Calculated properties

1. isolated slab with 12 metal-atom layers built from bulk non-polar Pbcn Hf0.5Zr0.5O2 in the (101) orientation, clean slab, Hf and Zr on alternating planes, indexed to a 4.9 × 5.7 × 5.2 Å bulk cell: r2SCAN+rVV10 (remark: this method missed its lab check) change from the bulk in the spacing between cation layers 7 and 8 (counted from the face with the higher vacuum level) -2.7 %, change from the bulk in the spacing between cation layers 8 and 9 (counted from the face with the higher vacuum level) 4.5 %, change from the bulk in the spacing between cation layers 9 and 10 (counted from the face with the higher vacuum level) -8.0 %, change from the bulk in the spacing between cation layers 10 and 11 (counted from the face with the higher vacuum level) 17.7 %, change from the bulk in the spacing between cation layers 11 and 12 (counted from the face with the higher vacuum level) -32.7 %
2. polar o-phase (Pca21) HfO2 (101) film with 8 layers of metal ions and vacuum on both sides, 36 Å² surface cell with 3 O chemisorbed on each side in a peroxide configuration, polar along [001]: r2SCAN+rVV10 (remark: not checked against measurements; it may have no barrier to the lower form; only metastable) change from the bulk in the spacing between cation layers 7 and 8 (counted from the polarization's positive face) -2.3 %